Calculated properties

V_O near the a-HfO2/a-InGaZnO4 interface (2.4 Å into the amorphous InGaZnO4 from interface 1, total charge +1, reaction: H in the O vacancy → the vacancy + H on a nearby anion) was studied in r2SCAN + transition-state theory with a kT/h prefactor (remark: one path at one site in one model; the products have a lower arrangement; not checked against measurements), where its log10(k_reverse [s⁻¹]) at 125 °C, incl. ZPE equals 9.9 and its log10(k_reverse [s⁻¹]) at 400 °C, incl. ZPE equals 11.4.

a vacancy of P in free-standing monolayer phosphorene was studied in r2SCAN+rVV10 (remark: not checked against measurements), where its formation energy when neutral (from black P) equals 1.72 eV and its formation energy when neutral (with P from the monolayer itself) equals 1.81 eV.